Computed values

HSE06 hybrid DFT run on ZrNbO4F (P222_1) finished: electronic permittivity = 3.98, refractive index = 2.00, birefringence = 0.240, reflectance below the gap = 0.111, electronic polarisability = 11.1 Å³ per formula unit
r2SCAN meta-GGA run on AgZn2GaTe4 (I-42m) (remark: signs depend on the cell's orientation) finished: second-harmonic coefficient (d14) = -96.3 pm/V
r2SCAN meta-GGA run on La4Cu4O4Se3S (P4mm) finished: rms displacement along one axis at 298 K (La) = 0.076 Å, rms displacement along one axis at 298 K (Cu) = 0.144 Å, rms displacement along one axis at 298 K (O) = 0.084 Å, rms displacement along one axis at 298 K (Se) = 0.095 Å, rms displacement along one axis at 298 K (S) = 0.100 Å
r²SCAN+rVV10 run on SrCaMgAs2 (Cmc21), at 300 K finished: frequency below which heat is carried in 100 nm grains (50%) = 65 cm-1, frequency below which heat is carried in 100 nm grains (90%) = 135 cm-1
r2SCAN meta-GGA run on Ba3MoO6 (R-3), temperature: 300 K finished: cubic forces at classical thermal displacements percent of harmonic = 17, four phonon percent of heat carrying phonons scattering = 5, tunnelling percent of conductivity = 12
r²SCAN with spin–orbit coupling run on LiSmGe (P-62m) (remark: The undoped crystal's own electrons and holes change the coefficient by 10 μV/K or more up to 10²⁰ per cm³ at 300 K, up to 10²⁰ at 600 K and up to 10²¹ at 900 K, and the second set's often at heavier doping and lower temperature too. Those values, of which some even have their sign reversed, hang on the overlap, and on giving electrons and holes the same relaxation time. r2SCAN can close a real gap. In the DFT code and without spin-orbit coupling, HSE06 gives these bands no gap) finished: undoped conductivity over relaxation time (a, 300 K) = 2.5 ×10¹⁸ per Ω m s, undoped conductivity over relaxation time (a, 600 K) = 4.7 ×10¹⁸ per Ω m s, undoped conductivity over relaxation time (a, 900 K) = 6.7 ×10¹⁸ per Ω m s, undoped conductivity over relaxation time (c, 300 K) = 14 ×10¹⁸ per Ω m s, undoped conductivity over relaxation time (c, 600 K) = 27 ×10¹⁸ per Ω m s, undoped conductivity over relaxation time (c, 900 K) = 40 ×10¹⁸ per Ω m s
r²SCAN+U run on Sr2MnSbO6 (I4/m) finished: formation energy = -2.53 eV/atom
r2SCAN meta-GGA run on AgInW2O8 (C2/c), at 300 K finished: cubic forces at classical thermal displacements percent of harmonic = 14, four phonon percent of heat carrying phonons scattering = 8, tunnelling percent of conductivity = 10